Calculated properties

Compound & Space group & Case & Method & Remark & Result & experiment \\
\hline
magnesium metasilicate post-perovskite & - & - & PBEsol & - & mean lattice thermal conductivity at 300 K 16.43 W/(m K); mean lattice thermal conductivity at 300 K with a single isotope of each element 16.72 W/(m K) & MgSiO3 (enstatite, Pbca): thermal conductivity 4.34 W/(m K) (293 K) \\
GdAgGa2Al & I-4m2 & - & r2SCAN & - & density of states within about 0.2 eV of the Fermi level 0.219 states/eV per atom; spin polarisation near the Fermi level -4.73 %; shear modulus (Hill average) 55.51 GPa; Young's modulus (Hill average) 137.9 GPa; elastic constant C11 152.1 GPa; elastic constant C12 47.56 GPa & - \\
ScCu5 & F-43m & - & SCAN+rVV10 & - & volume 12.9 Å³ per atom & - \\
Mg2ZnCd3Se4Te2 & P1 & - & r2SCAN & - & shear modulus (Hill average) 16.94 GPa; Young's modulus (Hill average) 45.47 GPa; highest zone-centre vibration of the computed cell 284.4 cm⁻¹; energy of mixing from MgZn2Se2Te and MgCd2Se2Te in the Cm structure 1.254 meV/atom; Poisson's ratio (Hill average) 0.342; longitudinal speed of sound in a polycrystal 3.800 km/s & - \\
BeMgSe2 & I-42d & - & HLE17 & - & hole mass (harmonic mean over directions) 0.635 m_e & - \\
BaRh2Sn & R-3m & uniaxial strain ε = -1.5% along [0001] & PBEsol & - & density of states within about 0.2 eV of the Fermi level 0.694 states/eV per atom; mean Fermi velocity 4.448 10⁵ m/s; energy relative to the unstrained cell 1.418 meV/atom; uniaxial stress, positive in tension -1.238 GPa & - \\
NiAs-type beryllium telluride & P6_3/mmc & - & r2SCAN & - & energy of formation 0.10 eV per atom & - \\
CaCuB & P-6m2 & - & LDA (VWN) & doubtful & mean Fermi velocity 4.647 10⁵ m/s & - \\
Cs2SCl4Br2 & I4/mmm & - & r2SCAN+D3(BJ)-ATM & - & mean electron mass 0.60 electron masses & - \\
In2SnTeO8 & Cmmm & under 4 GPa & PBEsol & - & lowest optical phonon at the zone centre (negative if imaginary) 54.94 cm⁻¹ & - \\
YScV2O8 & I-4 & +0.75% (001) biaxial strain & LDA & - & energy relative to the unstrained cell 1.244 meV/atom; mean in-plane stress, positive in tension 2.460 GPa & - \\
MgCdSSe & P3m1 & at 1.5 GPa & PBEsol & - & mean electron mass 0.16 electron masses & - \\
WMo3 & Immm & - & LDA & - & volume 15.2 Å³ per atom & - \\
Lu2C3N6 & C2/m & - & SevenNet-0 (machine-learned potential) & - & bulk modulus 114 GPa & - \\
GeSi6C & R3m & +0.8% uniaxial strain along [1-100] & PET-OMat-S (machine-learned potential) & - & lowest optical phonon at the zone centre (negative if imaginary) 87.23 cm⁻¹ & - \\
ScInAl2N4 & P2/m & +2% (001) biaxial strain & MACE-MPA-0 (machine-learned potential) & - & energy relative to the unstrained cell 12.30 meV/atom; mean in-plane stress, positive in tension 9.173 GPa & - \\